DFT results

diamond cubic Si, (Al_Si–Se_Si) defect complex | HSE06 | association energy (Fermi energy at the valence band edge, energy released on pairing): 1.50 eV | association energy (Fermi energy at mid-gap, energy released on pairing): 1.46 eV | association energy (Fermi energy at the conduction band edge, energy released on pairing): 0.87 eV | association energy (neutral defects, energy released on pairing): 2.01 eV